At the rev-vdW-DF2 on r²SCAN+rVV10 geometries level, one N2 molecule in CH₂-bridged OSG (SiCOH) with CH₂ at 25% of the bridging sites (modeled as Si₃₂C₁₆O₄₈H₃₂) (one cell's bottleneck, ring composition 12 Si, 3 C, 9 O, center 1.72 Å from the nearest unperturbed host atom, shortest guest–host distance 2.23 Å (N–H)) (remark: not checked against measurements; the glass is a bond-switching model) shows an activation energy for permeation, from the gas phase to the top of the easiest path through the glass of 0.28 eV and a diffusion barrier (highest point on the lowest-barrier path through the glass, relative to the lowest-energy site) of 0.55 eV. According to PBE0-D3(BJ) on r²SCAN+rVV10 geometries, one Ne atom in hydrogenated amorphous silicon carbonitride (SiCN:H) with 21% H (modelled as Si46N32C26H28) (at one cell's bottleneck, in a ring of 8 Si, 4 C and 4 N atoms, centred 1.64 Å from the nearest atom of the undisturbed glass, closest contact Ne to H 1.97 Å) (remark: not checked against measurements; the glass is a bond-switching model; the top is approximate, as no saddle converged) has an activation energy for permeation, from the gas phase to the top of the easiest path through the glass of 0.77 eV and a diffusion barrier (highest point on the lowest-barrier path through the glass, relative to the lowest-energy site) of 0.87 eV. According to rev-vdW-DF2 on r²SCAN+rVV10 geometries, one Ar atom in amorphous SiO2 of low density (at one cell's bottleneck, in a ring of 8 Si and 8 O atoms, centred 2.36 Å from the nearest atom of the undisturbed glass, closest contact Ar to O 2.73 Å) (remark: not checked against measurements; the glass is a bond-switching model) has an activation energy for permeation, from the gas phase to the top of the easiest path through the glass of 0.74 eV and a diffusion barrier (highest point on the lowest-barrier path through the glass, relative to the lowest-energy site) of 0.93 eV. At the PBE0-D3(BJ) on r²SCAN+rVV10 geometries level, one Ne atom in phosphosilicate glass (PSG) with P:Si = 1:8 (Si₃₂P₄O₇₄ model) (diffusion bottleneck of a single cell, in an Si9P1O10 ring, centered 2.15 Å from the closest atom of the guest-free glass, closest contact d(Ne–O) = 2.46 Å) (remark: not checked against measurements; the glass is a bond-switching model) shows an activation energy for permeation, from the gas phase to the top of the easiest path through the glass of 0.38 eV and a diffusion barrier (highest point on the lowest-barrier path through the glass, relative to the lowest-energy site) of 0.45 eV. According to rev-vdW-DF2 on r²SCAN+rVV10 geometries, one Ar atom in amorphous porous organosilicate (SiCOH) with a 2:3 molar ratio of methyl groups to silicon (Si₂₇C₁₈O₄₅H₅₄ structural model) (remark: not checked against measurements; the glass is a bond-switching model; in some cells the top is approximate, as no saddle converged) has an activation energy for permeation, from the gas phase to the top of the easiest path through the glass (median of 5 cells) of -0.09 eV and an activation energy for diffusion, from the most stable site to the top of the easiest path through the glass (median of 5 cells) of 0.09 eV. According to PBE0-D3(BJ) on r²SCAN+rVV10 geometries, one CO molecule in amorphous hydrogenated silicon nitride (SiN:H) with 20 atomic percent hydrogen (simulation cell Si₄₄N₆₂H₂₆) (at the bottleneck of one simulation cell, centered 1.66 Å from the nearest atom of the unperturbed glass, shortest guest–host contact C···H 2.24 Å) (remark: not checked against measurements; the glass is a bond-switching model; bonds of the glass change; for the intact gas, which may also react with the glass; the gas reacts beyond the saddle) has an activation energy for permeation, from the gas phase to the top of the easiest path through the glass of 2.55 eV and a diffusion barrier (highest point on the lowest-barrier path through the glass, relative to the lowest-energy site) of 2.31 eV. At the PBE0-D3(BJ) on r²SCAN+rVV10 geometries level, one H2 molecule in amorphous phase of Al₂O₃ (bottleneck in one glass cell, ring composition 4 Al + 4 O, center-to-nearest-atom distance 1.73 Å in the unperturbed host, shortest contact r(H···Al) = 1.83 Å) (remark: not checked against measurements; a learned potential made the glass) shows an activation energy for permeation, from the gas phase to the top of the easiest path through the glass of 2.16 eV and a diffusion barrier (highest point on the lowest-barrier path through the glass, relative to the lowest-energy site) of 2.13 eV. According to rev-vdW-DF2 on r²SCAN+rVV10 geometries, one He atom in amorphous Al3O3N (at one cell's bottleneck, in a ring of 5 Al, 1 N and 4 O atoms, centred 1.67 Å from the nearest atom of the undisturbed glass, closest contact He to O 1.93 Å) (remark: not checked against measurements; a learned potential made the glass) has an activation energy for permeation, from the gas phase to the top of the easiest path through the glass of 1.98 eV and a diffusion barrier (highest point on the lowest-barrier path through the glass, relative to the lowest-energy site) of 1.58 eV. At the rev-vdW-DF2 on r²SCAN+rVV10 geometries level, one triplet O2 molecule in amorphous Si4O5N2 (remark: not checked against measurements; a learned potential made the glass; the search can miss sites where the gas takes an electron or reacts) shows an activation energy for permeation, from the gas phase to the top of the easiest path through the glass (median of 5 cells) of 1.31 eV and an activation energy for diffusion, from the most stable site to the top of the easiest path through the glass (median of 5 cells) of 1.56 eV. At the r²SCAN on r²SCAN+rVV10 geometries level, one CH4 molecule in hydrogen-free silicon oxycarbide glass with 9 atomic percent carbon (simulated as Si₄₂C₁₀O₆₄) (diffusion bottleneck of a single cell, in an Si12C1O11 ring, centered 2.7 Å from the closest atom of the guest-free glass, closest contact d(H–O) = 2.16 Å) (remark: not checked against measurements; the glass is a bond-switching model) shows an activation energy for permeation, from the gas phase to the top of the easiest path through the glass of 0.23 eV and a diffusion barrier (highest point on the lowest-barrier path through the glass, relative to the lowest-energy site) of 0.33 eV. According to r²SCAN on r²SCAN+rVV10 geometries, one Ar atom in hydrogenated amorphous silicon carbon nitride (SiCN:H) with 39 at.% H (model composition Si₃₆N₂₂C₂₈H₅₄) (one cell's bottleneck, ring composition 13 Si, 10 C, 3 N, center 1.73 Å from the nearest unperturbed host atom, shortest guest–host distance 2.40 Å (Ar–H)) (remark: not checked against measurements; the glass is a bond-switching model; the top is approximate, as no saddle converged) has an activation energy for permeation, from the gas phase to the top of the easiest path through the glass of 0.83 eV and a diffusion barrier (highest point on the lowest-barrier path through the glass, relative to the lowest-energy site) of 0.87 eV. According to rev-vdW-DF2 on r²SCAN+rVV10 geometries, one Ar atom in SiOCN (amorphous, 11 at% H, model formula Si₄₀O₄₀N₁₈C₁₀H₁₄) (bottleneck ring of one model cell (9 Si, 2 C, 4 N, 3 O), center-to-nearest-atom distance 1.92 Å in the undisturbed glass, minimum contact distance 2.41 Å (Ar···H)) (remark: not checked against measurements; the glass is a bond-switching model) has an activation energy for permeation, from the gas phase to the top of the easiest path through the glass of 1.33 eV and a diffusion barrier (highest point on the lowest-barrier path through the glass, relative to the lowest-energy site) of 1.62 eV. At the r²SCAN+rVV10 level, one Xe atom in amorphous SiO₂ network averaging 1/6 OH group per Si atom (model stoichiometry Si₃₆O₇₅H₆) (passing through the bottleneck of one cell (ring of 10 Si and 10 O), centred 1.85 Å from the nearest atom of the undeformed glass, tightest contact Xe to H at 2.86 Å) (remark: not checked against measurements; the glass is a bond-switching model) shows an activation energy for permeation, from the gas phase to the top of the easiest path through the glass of 2.53 eV, a diffusion barrier (highest point on the lowest-barrier path through the glass, relative to the lowest-energy site) of 2.65 eV and a permeation-barrier zero-point correction ΔE_ZPE of 0.01 eV. At the rev-vdW-DF2 on r²SCAN+rVV10 geometries level, one NH3 molecule in organosilicate glass (SiCOH) with one methyl group to each Si (modelled as Si22C22O33H66) (at one cell's bottleneck, centred 1.5 Å from the nearest atom of the undisturbed glass, closest contact H to H 2.00 Å) (remark: not checked against measurements; the glass is a bond-switching model; one of the path's saddles is unconfirmed, so the barrier may be too low) shows an activation energy for permeation, from the gas phase to the top of the easiest path through the glass of 0.38 eV and a diffusion barrier (highest point on the lowest-barrier path through the glass, relative to the lowest-energy site) of 0.73 eV. At the rev-vdW-DF2 on r²SCAN+rVV10 geometries level, one triplet O2 molecule in non-crystalline SiC hydrogenated to 42 at.% H (cell formula Si₄₀C₄₄H₆₀) (passing through the bottleneck of one cell (ring of 9 Si and 9 C), centred 1.66 Å from the nearest atom of the undeformed glass, tightest contact O to H at 1.87 Å) (remark: not checked against measurements; the glass is a bond-switching model; the search can miss sites where the gas takes an electron or reacts) shows an activation energy for permeation, from the gas phase to the top of the easiest path through the glass of 1.48 eV and a diffusion barrier (highest point on the lowest-barrier path through the glass, relative to the lowest-energy site) of 1.60 eV.